Calculated properties

crystal & symmetry & case & theory & remark & ⁹¹Zr isotropic hyperfine coupling constant [MHz] \\
\hline
monoclinic zirconium dioxide & P2₁/c & vacancy–magnesium complex (V_O–Mg_Zr), charge -1, spin 1/2, on the O site with 3 Zr at a mean 2.09 Å, about C1 symmetry, nucleus: Zr with 7 O at 2.06 to 2.27 Å, 3.4 Å from the atom with the most spin & PBEsol on HSE06 geometries & hardly checked against measurements for such a metal; much of the isotropic part may be the PAW potential's error; the isotropic part is numerically unsure by about 3 MHz; the orbital term is left out, and may be large; the isotropic part lacks core polarization & -9.19 \\